| Compound | Symmetry | Theory | Result |
|---|---|---|---|
| K5CuTeS2 | P4/mmm | r²SCAN+rVV10 shifted to the HSE06 gap | long-wavelength index of refraction 1.77; electronic part of the relative permittivity (ε_el) 3.15; index of refraction at 589 nm 1.86; birefringence in the long-wavelength limit 0.074; 589 nm birefringence 0.084; photon energy at which the direct absorption coefficient reaches 1 μm⁻¹ 3.32 eV |
| CaNbRu | P4/nmm | r2SCAN | reflectance dip wavelength 460 nm; reflectivity at the dip wavelength 40 % |
| Rb2PtO2 | I4/mmm | r2SCAN | per-atom electron population of the occupied Rb(4p) states 6.0; occupied Rb 4p band centre relative to the VBM -10.39 eV; per-atom electron population of the occupied Pt(5d) states 8.2; occupied Pt 5d band centre relative to the VBM -2.43 eV; per-atom electron population of the occupied O(2p) states 5.0; occupied O 2p band centre relative to the VBM -2.92 eV |
| Cr2RhPt | Pmm2 | r2SCAN | resistivity × MFP, worst axis 13.4 ×10⁻¹⁶ Ω m² |
| Cs₂SiTe₂S | C2/m | r²SCAN+rVV10 | occupied Te 5p band centre relative to the VBM -1.00 eV; per-atom electron population of the occupied S(3p) states 4.7; occupied S 3p band centre relative to the VBM -3.28 eV |
| LaIrZnAl | R3m | r2SCAN | per-atom electron population of the occupied La(5d) states 2.2; La 5d-band center vs. E_F (occupied states) -2.34 eV; per-atom electron population of the occupied La(4f) states 0.2; La 4f-band center vs. E_F (occupied states) -1.70 eV; per-atom electron population of the occupied Ir(5d) states 8.3; Ir 5d-band center vs. E_F (occupied states) -2.68 eV |
| PuMnRuSi₂ | I-4m2 | r2SCAN | partial DOS of Pu 6d states at E_F per eV and Pu atom 0.49; partial DOS of Pu 5f states at E_F per eV and Pu atom 1.26; partial DOS of Mn 3d states at E_F per eV and Mn atom 0.37; partial DOS of Ru 4d states at E_F per eV and Ru atom 0.55; partial DOS of Si 3p states at E_F per eV and Si atom 0.17 |
| LaNiRhGaSn | P4/nmm | r2SCAN | Ni quadrupolar coupling magnitude 6.54 MHz; highest pure quadrupole resonance frequency of nickel 3.27 MHz; electric field gradient V_zz at Ga -1.25 ×10²¹ V/m²; asymmetry parameter η of the Ga EFG tensor 0.00; Ga quadrupolar coupling magnitude 5.19 MHz; highest pure quadrupole resonance frequency of gallium 2.59 MHz |
| PdAu₂Zn₅ | I4/mmm | r2SCAN | formation energy from the elements -0.27 eV/atom |
| Ba₈As₃NI₄ | R-3m | r²SCAN+rVV10 | average Bader charge of Ba 1.34 e; average Bader charge of As -1.84 e; average Bader charge of N -1.91 e; average Bader charge of I -0.82 e |
| La₂Ag₂Al₃ | C2/m | r2SCAN | per-atom electron population of the occupied Al(3p) states 2.3; Al 3p-band center vs. E_F (occupied states) -2.42 eV |
| CsZnGaAs₂ | C2/m | r²SCAN+rVV10 shifted to the HSE06 gap | long-wavelength index of refraction 2.98; electronic part of the relative permittivity (ε_el) 8.88; index of refraction at 589 nm 3.45; birefringence in the long-wavelength limit 0.284; 589 nm birefringence 0.615; photon energy at which the direct absorption coefficient reaches 1 μm⁻¹ 1.22 eV |
| ScNi₄In | F-43m | r2SCAN | CIE L* 77; CIELAB a* 2; CIE 1976 b* coordinate 3; C*_ab 4 |
| C4H14Cl2N2O6Zn | C2/c | r²SCAN+rVV10 shifted to the HSE06 gap | principal index of refraction at λ = 589 nm with vibration direction 9° from c 1.57; RI at 589 nm (along b) 1.62; refractive index n for 589 nm light polarised nearly normal to the b–c plane 1.70 |
| K₃TlPu₂Se₆ | C2/m | r²SCAN+rVV10 | m_e* (DOS) 8.8 m_e; electron effective density of states (Nc) at room temperature 6.6e+20 cm^-3; gap to the next-higher conduction band in the same spin channel 0.00 eV; energy separation to the opposite-spin conduction band minimum 1.51 eV; m_h* 2.7 m_e; m*_DOS,h 3.2 m_e |
| BaAgScTe₃ | P2₁/m | r²SCAN+rVV10 | electron effective mass along b 0.34 m_e; effective mass of electrons at an angle of 4° to the crystallographic a axis 0.41 m_e; electron effective mass at 4° from the normal to the ab plane 5.1 m_e |